- titanium niobium boride (Ti$_3$Nb$_2$B$_6$) (#65): DFT-r2SCAN density 5.77 g/cm³, energy above competing phases 0 meV/atom, cohesive energy 6.75 eV/atom, states at Fermi level 0.30 per eV per atom
- Ag$_5$GeO$_4$ (#14): DFT-r2SCAN density 7.72 g/cm³, energy above competing phases -5 meV/atom, cohesive energy 3.61 eV/atom
- NdPdAs (P63/mmc): DFT-r2SCAN density 8.39 g/cm³, energy above competing phases -26 meV/atom, states at Fermi level 0.28 per eV per atom
- aluminum vanadium oxide (AlV$_3$O$_9$) (#15): DFT-r2SCAN density 2.85 g/cm³, energy above competing phases 0 meV/atom, cohesive energy 5.95 eV/atom
- palladium gold antimonide (Pd$_{12}$Au$_3$Sb) (#123): DFT-r2SCAN density 13.16 g/cm³, energy above competing phases 17 meV/atom, cohesive energy 4.02 eV/atom, states at Fermi level 0.98 per eV per atom
- WSiO$_5$ (#9): DFT-r2SCAN density 5.46 g/cm³, energy above competing phases 46 meV/atom, cohesive energy 6.40 eV/atom
- Au2GeO3 (P212121): DFT-r2SCAN density 9.77 g/cm³, energy above competing phases 237 meV/atom, cohesive energy 3.88 eV/atom
- NbZrSrBaO$_6$ (#216): DFT-r2SCAN density 5.99 g/cm³, energy above competing phases 42 meV/atom, cohesive energy 6.61 eV/atom, states at Fermi level 0.22 per eV per atom